Simulation summary

| Crystal | Symmetry | System | Functional | Result |
|---|---|---|---|---|
| monoclinic W-Re compound W₃Re | P2/m, #10 | -1% isotropic strain within the (001) plane | PBEsol | longest distance from W to its first shell of neighbours 2.741 Å; strain normal to the (001) plane 0.892 % |
| monoclinic W-Ag compound W₃Ag | P2/m, #10 | pressure: 5 GPa | PBE | longest distance from W to its first shell of neighbours 3.309 Å; change in volume -2.025 % |
| orthorhombic tantalum tungsten molybdenum sulfide TaW₂MoS₈ | Pmm2, #25 | +0.8% uniaxial strain parallel to [100] | PBE+D3(BJ) | longest distance from W to its first shell of neighbours 2.417 Å; mean transverse strain -0.131 % |
| Ta2WMo2 | Fmmm | -1.5% biaxial strain in the (001) plane | PBEsol | longest distance from W to its first shell of neighbours 2.739 Å; strain normal to the (001) plane 1.458 % |
| W3MoSe8 | Imm2 | +1% biaxial strain in the (010) plane | PBE+D3(BJ) | longest distance from W to its first shell of neighbours 2.542 Å; strain normal to the (010) plane -0.382 % |
| monoclinic tungsten molybdenum rhenium telluride W₂MoReTe₈ | Pm, #6 | +1.6% isotropic strain within the (001) plane | PBE+D3(BJ) | longest distance from W to its first shell of neighbours 2.943 Å; strain normal to the (001) plane -2.310 % |
| W2MoSi6 | C222 | at 2.5 GPa | PBEsol | longest distance from W to its first shell of neighbours 2.653 Å; change in volume -1.062 % |
| orthorhombic tungsten molybdenum oxide W₂MoO₉ | Cmmm, #65 | +3% isotropic strain within the (001) plane | PBEsol | longest distance from W to its first shell of neighbours 1.951 Å; strain normal to the (001) plane -0.333 % |
| orthorhombic ordered W₀.₂Mo₀.₈C | Amm2, #38 | -0.8% isotropic strain within the (001) plane | PBEsol | longest distance from W to its first shell of neighbours 2.174 Å; strain normal to the (001) plane 0.496 % |
| WMo3S4Te4 | Pm | +0.5% biaxial strain in the (001) plane | r2SCAN+D3(BJ) | longest distance from W to its first shell of neighbours 2.835 Å; strain normal to the (001) plane -0.545 % |
| Ti2W3Cu | C2 | at 3 GPa | PBEsol | longest distance from W to its first shell of neighbours 2.918 Å; change in volume -1.374 % |
| SnWO5 | Pmn21 | - | PBE | longest distance from W to its first shell of neighbours 2.107 Å |
| monoclinic ZrWMo₂Se₂Te₆ | Pm, #6 | pressure: 8 GPa | rev-vdW-DF2 | longest distance from W to its first shell of neighbours 2.812 Å; change in volume -12.91 % |